Simulation summary

## Si: the Si(001) surface with 2 B, 1 P and 2 H added, and 2 Si removed, structure dfd3c9
PBEsol results
energy difference ΔE with respect to the starting configuration: -0.28 eV

## GaN: GaN with 2 N and 2 H added, in charge state +2, structure ad631c
PBEsol results
energy difference ΔE with respect to the starting configuration: -0.29 eV

## In2O3: In2O3 with 2 Sn added and 3 In removed, in charge state −1, structure 6eca24
PBEsol results
energy difference ΔE with respect to the starting configuration: -0.27 eV

## HfO2: polar orthorhombic HfO2 with 2 La and 2 H added, and 2 Hf and 1 O removed, in charge state −2, structure fe9f68
PBEsol results
energy difference ΔE with respect to the starting configuration: 0.24 eV

## MoSe2: monolayer MoSe2 with 1 F, 1 Mo and 1 O added, and 1 Se removed, structure 80d7d1
r2SCAN results
energy difference ΔE with respect to the starting configuration: -5.86 eV

## Al2O3: α-Al2O3 with 1 O and 1 H added, in charge state −1, structure db44da
PBEsol results
energy difference ΔE with respect to the starting configuration: -0.15 eV

## Ru: the Ru(0001) surface with 1 Cl, 1 O and 2 H added, structure 914c99
r2SCAN results
energy difference ΔE with respect to the starting configuration: -0.31 eV

## SiC: 4H-SiC with 1 C, 2 N and 1 P added, and 3 Si removed, structure 7b95c3
PBEsol results
energy difference ΔE with respect to the starting configuration: -12.93 eV

## WSe2: monolayer WSe2 with 2 Nb added, and 1 Se and 2 W removed, structure 0db736
PBEsol results
energy difference ΔE with respect to the starting configuration: -3.51 eV

## SiO2: α-quartz with 1 N added and 2 O removed, in charge state +1, structure 42fda0
r2SCAN results
energy difference ΔE with respect to the starting configuration: -0.30 eV